First-principles data

Crystal	Space group	Theory	Remark	TO phonon frequency at Γ [cm⁻¹]	experiment
oldhamite (CaS)	-	r2SCANh	-	230	zone-centre TO phonon 229 cm⁻¹
beta-PbF2	-	HSEsol	-	102	zone-centre TO phonon 102 cm⁻¹ (fluorite, infrared-active F1u mode)
YVO4	I41/amd, #141	r2SCAN+D4	the highest polar mode's	827	-
zincblende InP	F-43m, #216	r2SCAN0	-	307	zone-centre TO phonon 305 cm⁻¹ (two-phonon infrared absorption)